Simulation summary

Compound; Case; Functional; Remark; Result
Zr in place of one Cu atom in the top plane of the Cu(110) surface; -; r2SCAN+rVV10 on rescaled rev-vdW-DF2 geometries; the same calculation in rev-vdW-DF2 missed its lab check on pure metals; "formation energy of substitutional Zr on the Cu site (referenced to the elemental solids) 0.26 eV; segregation energy relative to the equivalent site 3.7 Å below the surface (negative if this site is favored) -0.40 eV"
bare MgO (100) substrate; "Cl atom (bonded to Si, and to Mg of the surface; Cl-Si 2.29 Å, Cl-surface Mg 2.49 Å; one of 2 alike) of intact adsorbed SiHCl3, surface concentration Γ = 0.71 nm⁻²"; PBEsol ΔSCF on r2SCAN+rVV10 geometries; "its lab check passed, but had no case like this; a bond of the surface opens"; binding energy Eb of the chlorine 2p3/2 level with respect to the vacuum level of the surface without adsorbates (calibrated to one measured line) 203.23 eV
the aqueous cleavage of the In-P bond of In(OH)2(H2O)-PH2 (a cluster model of InP) by H2SO4; 3 further explicit waters, etchant at 1 mol/L, its parts already together, a path on which the metal first binds the new group; r2SCAN-D4/SMD//B3LYP-D4; "this method missed its lab check; includes the metal's uptake of water; the metal may hold too few waters"; "free energy ΔG at 25 °C of the first activated complex, for transfer of H, taking the separated reactants as zero -28.5 kJ/mol; ΔG(INT1) relative to the separated reactants, bond intact and no new ligand but water on the metal, 25 °C -61.6 kJ/mol; ΔG_TS2 relative to the free reactants (In-O bond forming, T = 25 °C) -24.5 kJ/mol; ΔG(separated reactants → In-P cleavage TS3) at 25 °C -42.5 kJ/mol"
amorphous InGaZnO4 with 6.9 OH per nm²; "band of the Al-O stretch of O bonded to Al, In and Zn (mixed with the skeletal bend at Al bonded to Cl and three O; Zn-O stretch of O bonded to Al, In and Zn; the lower in wavenumber of 2 such; one mode per cell) at the reacting site after the step O-H* + O-AlCl2* → (O)2AlCl* + HCl (earlier: AlCl3 monomer binds at O-H and loses Cl as HCl), 1.2 nm² cell"; r2SCAN+rVV10; "such values missed their lab check in r2SCAN+rVV10; one small patch, and a learned potential made the glass; other bonds also changed, which the equation doesn't show; the product may have lower forms"; harmonic frequency 601 1/cm